We ran r²SCAN on a sheet of Ca2MnI6 and found that its ionization energy is 6.53 eV.